First-principles data

With r²SCAN+rVV10//rev-vdW-DF2, we obtain for Ir adatoms on an Ir(211) slab (1.09 nm² cell) (remark: not checked against measurements; at best metastable in rev-vdW-DF2; lies above a mixture of thinner and denser layers in rev-vdW-DF2) an integral formation energy per adsorbate at 17.4 nm⁻², Ir(s) reference of 0.30 eV. With optB88-vdW//rev-vdW-DF2, we obtain for atomic N adlayer on Mo(111) (1.2 nm² cell) (remark: the surface itself rearranges; at best metastable in rev-vdW-DF2) an E_f per adsorbate at 18.3 nm⁻² (average, referenced to N2(g)) of -0.89 eV.